First-principles data

r²SCAN run on FeNiRh2Pt intermetallic (P21/m) finished: states at the Fermi level = 0.70 per eV per atom
r²SCAN run on Ca1 Ge1 Ru2 Si1 (I4mm) finished: states at the Fermi level = 0.33 per eV per atom
r²SCAN run on barium lanthanum aluminum germanide (BaLaAl2Ge) (Cmcm) finished: states at the Fermi level = 0.38 per eV per atom
r²SCAN run on nickel gallium sulfide (NiGaS2) (R3m) finished: states at the Fermi level = 0.40 per eV per atom
r²SCAN run on calcium ruthenium boride (Ca2Ru3B5) (C2) finished: states at the Fermi level = 0.24 per eV per atom
r²SCAN run on LaYRu (P21/c) finished: states at the Fermi level = 0.49 per eV per atom
r²SCAN run on ordered Ba0.5Ca1.5Au (C2/m) finished: states at the Fermi level = 0.71 per eV per atom
r²SCAN run on CaPd2Bi intermetallic (Fm-3m) finished: states at the Fermi level = 0.42 per eV per atom
r²SCAN run on bismuth nickel selenide (BiNiSe) (P213) finished: states at the Fermi level = 0.50 per eV per atom
r²SCAN run on lanthanum chromium iron carbide (LaCrFeC2) (I-4m2) finished: states at the Fermi level = 0.44 per eV per atom
r²SCAN run on palladium copper arsenide (PdCu14As) (Amm2) finished: states at the Fermi level = 0.36 per eV per atom
r²SCAN run on MgRh3B (Imm2) finished: states at the Fermi level = 0.76 per eV per atom
r²SCAN run on Sr2Ag3InAl4 intermetallic (P-4m2) finished: states at the Fermi level = 0.43 per eV per atom
r²SCAN run on ZrRhPdSn (F-43m) finished: states at the Fermi level = 0.63 per eV per atom
r²SCAN run on BaMg3In9 intermetallic (C2/m) finished: states at the Fermi level = 0.40 per eV per atom
r²SCAN run on NiPd8Cu2 intermetallic (C2/m) finished: states at the Fermi level = 0.91 per eV per atom